First-principles data

Formula  Symmetry  Functional  Result
Rb4SnO4  P-1  r2SCAN  electron effective mass for density of states calculations 0.42 m0; electron effective density of states (Nc) at room temperature 6.9e+18 cm⁻³; energy separation between the two lowest conduction bands 1.69 eV; hole effective mass mp* 6.7 m0; hole DOS mass mdh 6.3 m0; effective density of states for holes at room temperature 4e+20 cm⁻³
W4ThNa4O16  I41/a  HSE06  computed Eg (direct) 6.23 eV; computed SOC-corrected band gap 6.17 eV; computed minimum direct band gap with spin-orbit coupling 6.17 eV
BaMg5Ge2  Immm  r2SCAN  small-sphere absorption in water over the 400–700 nm range 11 μm²/μm³; small-sphere absorption in water over the 700–1350 nm range 4.0 μm²/μm³
Ga5Ag2Ba  Immm  r2SCAN  DOS at the Fermi level 0.34 per eV per atom
SnPt2MgSr  I-4m2  r2SCAN  ωp 5.14 eV; √⟨v_F²⟩ 7.21 ×10⁵ m/s; electrical resistivity times electron MFP 13.8 ×10⁻¹⁶ Ω m²; smallest intraband plasma frequency 4.67 eV; ωp,max 5.36 eV; ρλ along the most favorable axis 12.3 ×10⁻¹⁶ Ω m²
C20H34N4O18U2  P-1  r2SCAN  non-SOC r2SCAN band gap 1.43 eV
YMg5In6  Immm  r2SCAN  mean Bader atomic volume of yttrium 18.0 Å^3; mean Bader atomic volume of magnesium 8.4 Å^3; mean Bader atomic volume of indium 36.5 Å^3
TbS2  P4/nmm  r2SCAN  ωp 5.42 eV; √⟨v_F²⟩ 12.8 ×10⁵ m/s; electrical resistivity times electron MFP 21.5 ×10⁻¹⁶ Ω m²; smallest intraband plasma frequency 0.21 eV; ωp,max 6.63 eV; ρλ along the most favorable axis 14.3 ×10⁻¹⁶ Ω m²
La2AuIn  P4/mmm  r2SCAN  Fermi-level DOS projected onto La 5d orbitals (per eV per La atom) 1.01; Fermi-level DOS projected onto La 4f orbitals (per eV per La atom) 0.11; Fermi-level DOS projected onto Au 5d orbitals (per eV per Au atom) 0.090; Fermi-level DOS projected onto In 5s orbitals (per eV per In atom) 0.040; Fermi-level DOS projected onto In 5p orbitals (per eV per In atom) 0.44
Np2LaTl3Se6  C2/m  r2SCAN+rVV10  absolute value of the spin moment μS at the Np site (SOC included) 3.56 μ_B; total ms (with SOC) 7.75 μB per formula unit
FeCr(PO4)2  R3  r2SCAN+U shifted to the HSE06 gap  static index of refraction (electronic only) 1.82; high-frequency dielectric constant 3.30; refractive index at 589 nm 1.86; long-wavelength Δn 0.037; birefringence at 589 nm 0.038; Abbe value 25
CaN2Br2  C2/m  r2SCAN+rVV10 shifted to the HSE06 gap  static index of refraction (electronic only) 1.63; high-frequency dielectric constant 2.64; refractive index at 589 nm 1.65; long-wavelength Δn 0.079; birefringence at 589 nm 0.082; Abbe value 39